| Compound | Space group | Method | Modulus of elasticity in shear [GPa] | E [GPa] |
|---|---|---|---|---|
| orthorhombic Ti13Pb3 | Pmm2 | DFT-r2SCAN | 40 | 105 |
| monoclinic Li4Co2Si3O10 | C2/c | r²SCAN+U | 46 | 118 |
| hexagonal LaNiSb | P63/mmc | r²SCAN+rVV10 | 36 | 94 |
| tetragonal SrMn2P2 | I4/mmm | DFT-r2SCAN | 29 | 74 |
| monoclinic RuIn15Ga16Sb32 | C2 | r²SCAN+rVV10 | 24 | 62 |
| rock-salt LuBi | Fm-3m | DFT-r2SCAN | 40 | 98 |
| tetragonal Fe3Ni13 | P4/mmm | DFT-r2SCAN | 105 | 271 |
| Ge3Se4 | P212121 | r²SCAN+rVV10 | 14 | 33 |
| hexagonal ThIrGa | P-62m | DFT-r2SCAN | 49 | 131 |
| Rb4Au6Se3S2 | P31m | r²SCAN+rVV10 | 8 | 21 |
| Pb2MgReO6 | Fm-3m | DFT-r2SCAN | 66 | 171 |
| Pb2TeSe | R-3m | r²SCAN+rVV10 | 29 | 72 |
| Zr3TaC2N2 | R-3m | DFT-r2SCAN | 184 | 449 |
| orthorhombic La4Ni3Ge | Pmm2 | DFT-r2SCAN | 16 | 45 |
| KGe3AsP2 | Pnma | r²SCAN+rVV10 | 16 | 37 |
| orthorhombic Sc15IrMo8O48 | Fmm2 | DFT-r2SCAN | 89 | 232 |
| orthorhombic ThNb2O7 | Cmcm | DFT-r2SCAN | 57 | 156 |
| K2CuP | Cmcm | DFT-r2SCAN | 12 | 32 |
| monoclinic TaNbSe3 | P21/m | DFT-r2SCAN | 45 | 111 |
| NaNdFeWO6 | P21 | r²SCAN+U | 54 | 142 |
| monoclinic Zr2Ni6Si | C2/m | DFT-r2SCAN | 84 | 221 |
| rhombohedral TlYTe2 | R-3m | r²SCAN+rVV10 | 22 | 55 |
| monoclinic La2Ir2Si | C2/c | DFT (LDA) | 35 | 96 |
| orthorhombic Cu2Au5Al | Pbam | DFT-r2SCAN | 32 | 89 |
| monoclinic SrMn(SeO3)2 | P21/c | r²SCAN+U | 19 | 48 |
| BaMg11Al | C2/m | DFT-r2SCAN | 26 | 64 |
| tetragonal YZr2N3 | I4/mmm | r²SCAN+rVV10 | 162 | 394 |
| triclinic Ca10AlTi8NbSi10O50 | P-1 | r²SCAN+U | 75 | 189 |
| monoclinic LaAg3Au | P21/m | DFT-r2SCAN | 17 | 47 |
| monoclinic FeGe8As7Te20 | Cm | r²SCAN+rVV10 | 23 | 57 |
| tetragonal PdV2O6 | P42/mnm | r²SCAN+U+rVV10 | 110 | 289 |
| monoclinic TiTe3 | P21/m | r²SCAN+rVV10 | 17 | 43 |